Simulation summary

At the r²SCAN level, CuNi$_{6}$Ti (P4/mmm) shows a bulk modulus B$_{0}$ of 208 GPa.

According to r²SCAN, Mg$_{3}$O$_{6}$W (P2$_{1}$/c) has a bulk modulus B$_{0}$ of 155 GPa.